* reaction Ru(acac)(CO)* → Ru(acac)* + CO* on Ru(10-11), acac: acetylacetonate: RPBE//rev-vdW-DF2 (remark: this method puts whole depositions too far uphill; close to its periodic image, so may depend on the cell's size) ΔrE for separately adsorbed species -0.01 eV